Within DFT-HSE06, ZrTi4VN6 (space group P1) is found to have a density of states within about 0.4 eV of the Fermi level of 0.309 states/eV per atom. Within DFT-HSE06, neutral Cu(Al) in monoclinic ScCu₉Al₂ (space group C2/m, No. 12) (supercell of 36 atoms) is found to have a density of states within about 0.4 eV of the Fermi level of 0.367 states/eV per atom. The (112̄0) surface plane of rhombohedral V₃Mo₂ (space group R3̄m, No. 166) (d_slab = 6.3 Å) was studied in HISS (remark: doubtful: it includes the strain energy of another functional's geometry), where its surface energy equals 3.3 J/m². A neutral Si vacancy (site 2 of 3) in Ti2VSi3 (space group Amm2) (36-atom cell, from the pure elements) was studied in DFT-HSE06 (remark: doubtful: it includes the strain energy of another functional's geometry), where its defect formation energy equals 2.2 eV.